Simulation summary

We ran r²SCAN on tetragonal Zn3Pt4Nb (space group P4/mmm, #123) and found that its unscreened Drude plasma frequency ħω_p is 5.89 eV, its minimum Drude plasma frequency over polarization directions is 5.77 eV, its lowest plasmon frequency is 18.99 eV, its localized surface plasmon resonance quality factor −ε1/ε2 at 633 nm is 0.27, its αs (opaque sample) is 35 % and its T_vis of a 10 nm film is 23 %.
We ran r²SCAN on cubic RuFeZrHf (space group F-43m, #216) and found that its unscreened Drude plasma frequency ħω_p is 3.79 eV, its lowest plasmon frequency is 13.11 eV, its αs (opaque sample) is 45 %, its T_vis of a 10 nm film is 19 % and its interband ε2 averaged over 800–2500 nm is 36.